First-principles data

r²SCAN+rVV10 gives Be-Hf co-doped wurtzite GaN with 4.17% Be and 4.17% Hf on the cation sites (stress-free, one quasi-random Ga44Be2Hf2N48 cell) a V/N_cation of 22.60 Å³, a c/a ratio of 1.624 and a mean wurtzite internal parameter u of 0.3773.